DFT results

Within r2SCAN+rVV10, CuGa2AsTe2 (I-4m2) is found to have a vibrational free energy (50 K) of 27 meV/atom, a vibrational free energy (100 K) of 22 meV/atom, a vibrational free energy (200 K) of 0.0 meV/atom, a vibrational free energy (298 K) of -34 meV/atom, a vibrational free energy (600 K) of -179 meV/atom and a vibrational free energy (1000 K) of -432 meV/atom.

Within r2SCAN+rVV10, palladium(II) bromide (PdBr2) (C2/c) is found to have a vibrational free energy (50 K) of 23 meV/atom, a vibrational free energy (100 K) of 16 meV/atom, a vibrational free energy (200 K) of -10 meV/atom, a vibrational free energy (298 K) of -48 meV/atom, a vibrational free energy (600 K) of -209 meV/atom and a vibrational free energy (1000 K) of -481 meV/atom.

Within r2SCAN+U, sidorenkite (sodium manganese carbonophosphate) is found to have a vibrational free energy (50 K) of 83 meV/atom, a vibrational free energy (100 K) of 81 meV/atom, a vibrational free energy (200 K) of 71 meV/atom, a vibrational free energy (298 K) of 53 meV/atom, a vibrational free energy (600 K) of -34 meV/atom and a vibrational free energy (1000 K) of -201 meV/atom.

KReF8 (P4/nmm) was studied in DFT-r2SCAN, where its vibrational free energy (50 K) equals 58 meV/atom, its vibrational free energy (100 K) equals 54 meV/atom, its vibrational free energy (200 K) equals 39 meV/atom, its vibrational free energy (298 K) equals 16 meV/atom, its vibrational free energy (600 K) equals -92 meV/atom and its vibrational free energy (1000 K) equals -292 meV/atom.

ScCo3C (Pm-3m) was studied in DFT-r2SCAN, where its vibrational free energy (50 K) equals 52 meV/atom, its vibrational free energy (100 K) equals 50 meV/atom, its vibrational free energy (200 K) equals 38 meV/atom, its vibrational free energy (298 K) equals 17 meV/atom, its vibrational free energy (600 K) equals -85 meV/atom and its vibrational free energy (1000 K) equals -279 meV/atom.

Within DFT-r2SCAN, Bi2W3O10(TeO3)2 (C2/c) is found to have a vibrational free energy (50 K) of 66 meV/atom, a vibrational free energy (100 K) of 63 meV/atom, a vibrational free energy (200 K) of 51 meV/atom, a vibrational free energy (298 K) of 32 meV/atom, a vibrational free energy (600 K) of -63 meV/atom and a vibrational free energy (1000 K) of -245 meV/atom.

Within DFT-r2SCAN, RbBa2BiO5 (Immm) is found to have a vibrational free energy (50 K) of 42 meV/atom, a vibrational free energy (100 K) of 38 meV/atom, a vibrational free energy (200 K) of 20 meV/atom, a vibrational free energy (298 K) of -7 meV/atom, a vibrational free energy (600 K) of -131 meV/atom and a vibrational free energy (1000 K) of -354 meV/atom.

Zr8C4O (P-4m2) was studied in DFT-r2SCAN, where its vibrational free energy (50 K) equals 55 meV/atom, its vibrational free energy (100 K) equals 53 meV/atom, its vibrational free energy (200 K) equals 42 meV/atom, its vibrational free energy (298 K) equals 23 meV/atom, its vibrational free energy (600 K) equals -75 meV/atom and its vibrational free energy (1000 K) equals -261 meV/atom.

RhSn2 (Cmce) was studied in DFT-r2SCAN, where its vibrational free energy (50 K) equals 23 meV/atom, its vibrational free energy (100 K) equals 18 meV/atom, its vibrational free energy (200 K) equals -5 meV/atom, its vibrational free energy (298 K) equals -40 meV/atom, its vibrational free energy (600 K) equals -190 meV/atom and its vibrational free energy (1000 K) equals -450 meV/atom.

Within r2SCAN+rVV10, ScBr3 (R-3) is found to have a vibrational free energy (50 K) of 24 meV/atom, a vibrational free energy (100 K) of 18 meV/atom, a vibrational free energy (200 K) of -8 meV/atom, a vibrational free energy (298 K) of -45 meV/atom, a vibrational free energy (600 K) of -201 meV/atom and a vibrational free energy (1000 K) of -468 meV/atom.

BaZr3O4F6 (Fm-3m) was studied in DFT-r2SCAN, where its vibrational free energy (50 K) equals 59 meV/atom, its vibrational free energy (100 K) equals 58 meV/atom, its vibrational free energy (200 K) equals 49 meV/atom, its vibrational free energy (298 K) equals 32 meV/atom, its vibrational free energy (600 K) equals -58 meV/atom and its vibrational free energy (1000 K) equals -234 meV/atom.

CsAc3F10 (Fm-3m) was studied in DFT-r2SCAN, where its vibrational free energy (50 K) equals 34 meV/atom, its vibrational free energy (100 K) equals 29 meV/atom, its vibrational free energy (200 K) equals 10 meV/atom, its vibrational free energy (298 K) equals -21 meV/atom, its vibrational free energy (600 K) equals -155 meV/atom and its vibrational free energy (1000 K) equals -392 meV/atom.

BiMgCo3O8 (R-3m) was studied in r2SCAN+U, where its vibrational free energy (50 K) equals 79 meV/atom, its vibrational free energy (100 K) equals 78 meV/atom, its vibrational free energy (200 K) equals 72 meV/atom, its vibrational free energy (298 K) equals 61 meV/atom, its vibrational free energy (600 K) equals -8 meV/atom and its vibrational free energy (1000 K) equals -154 meV/atom.

Within r2SCAN+rVV10, rock-salt RbBr (Fm-3m) is found to have a vibrational free energy (50 K) of 11 meV/atom, a vibrational free energy (100 K) of 1 meV/atom, a vibrational free energy (200 K) of -36 meV/atom, a vibrational free energy (298 K) of -85 meV/atom, a vibrational free energy (600 K) of -279 meV/atom and a vibrational free energy (1000 K) of -598 meV/atom.

Au2Al (Pnma) was studied in DFT-r2SCAN, where its vibrational free energy (50 K) equals 22 meV/atom, its vibrational free energy (100 K) equals 15 meV/atom, its vibrational free energy (200 K) equals -13 meV/atom, its vibrational free energy (298 K) equals -53 meV/atom, its vibrational free energy (600 K) equals -217 meV/atom and its vibrational free energy (1000 K) equals -494 meV/atom.

Within r2SCAN+U, NiGa(BO3)2 (P-1) is found to have a vibrational free energy (50 K) of 103 meV/atom, a vibrational free energy (100 K) of 102 meV/atom, a vibrational free energy (200 K) of 98 meV/atom, a vibrational free energy (298 K) of 88 meV/atom, a vibrational free energy (600 K) of 28 meV/atom and a vibrational free energy (1000 K) of -102 meV/atom.

Within r2SCAN+rVV10, SrLaAgSe3 (Pnma) is found to have a vibrational free energy (50 K) of 20 meV/atom, a vibrational free energy (100 K) of 14 meV/atom, a vibrational free energy (200 K) of -13 meV/atom, a vibrational free energy (298 K) of -51 meV/atom, a vibrational free energy (600 K) of -213 meV/atom and a vibrational free energy (1000 K) of -488 meV/atom.

silver hexacyanocobaltate (Ag3Co(CN)6) (P-31m) was studied in DFT-r2SCAN, where its vibrational free energy (50 K) equals 97 meV/atom, its vibrational free energy (100 K) equals 93 meV/atom, its vibrational free energy (200 K) equals 78 meV/atom, its vibrational free energy (298 K) equals 55 meV/atom, its vibrational free energy (600 K) equals -48 meV/atom and its vibrational free energy (1000 K) equals -235 meV/atom.

Within r2SCAN+U, Y2MnO4(AsO4) (I-4m2) is found to have a vibrational free energy (50 K) of 72 meV/atom, a vibrational free energy (100 K) of 70 meV/atom, a vibrational free energy (200 K) of 62 meV/atom, a vibrational free energy (298 K) of 45 meV/atom, a vibrational free energy (600 K) of -39 meV/atom and a vibrational free energy (1000 K) of -206 meV/atom.

Within r2SCAN+rVV10, K2MnSe2 (Ibam) is found to have a vibrational free energy (50 K) of 22 meV/atom, a vibrational free energy (100 K) of 16 meV/atom, a vibrational free energy (200 K) of -9 meV/atom, a vibrational free energy (298 K) of -46 meV/atom, a vibrational free energy (600 K) of -203 meV/atom and a vibrational free energy (1000 K) of -471 meV/atom.

Within DFT-r2SCAN, alpha-europium(II) metaborate is found to have a vibrational free energy (50 K) of 104 meV/atom, a vibrational free energy (100 K) of 103 meV/atom, a vibrational free energy (200 K) of 93 meV/atom, a vibrational free energy (298 K) of 77 meV/atom, a vibrational free energy (600 K) of 0.0 meV/atom and a vibrational free energy (1000 K) of -151 meV/atom.

BaAg2SiS4 (I222) was studied in DFT-r2SCAN, where its vibrational free energy (50 K) equals 35 meV/atom, its vibrational free energy (100 K) equals 29 meV/atom, its vibrational free energy (200 K) equals 7 meV/atom, its vibrational free energy (298 K) equals -26 meV/atom, its vibrational free energy (600 K) equals -168 meV/atom and its vibrational free energy (1000 K) equals -414 meV/atom.

Within DFT-r2SCAN, CaFe2Si2 (I4/mmm) is found to have a vibrational free energy (50 K) of 45 meV/atom, a vibrational free energy (100 K) of 43 meV/atom, a vibrational free energy (200 K) of 32 meV/atom, a vibrational free energy (298 K) of 11 meV/atom, a vibrational free energy (600 K) of -94 meV/atom and a vibrational free energy (1000 K) of -292 meV/atom.

LaMnOTe2 (C2/m) was studied in DFT-r2SCAN, where its vibrational free energy (50 K) equals 28 meV/atom, its vibrational free energy (100 K) equals 23 meV/atom, its vibrational free energy (200 K) equals 0.0 meV/atom, its vibrational free energy (298 K) equals -34 meV/atom, its vibrational free energy (600 K) equals -180 meV/atom and its vibrational free energy (1000 K) equals -433 meV/atom.